Simulation summary

## amorphous SiO$_{2}$ with 4.1 OH/nm², band of the bend of OH bonded to Si (the highest in wavenumber of 3 such; one mode per cell) at the reacting site after the step O-H* + SiH3(NiPr2) → O-SiH3* + HNiPr2, cell covering 1.5 square nanometres
r²SCAN+rVV10 results
remark: not checked against measurements; one small patch, and a learned potential made the glass; the product may have lower forms
IR intensity per cell from the dynamic dipole normal to the surface: 26 km/mol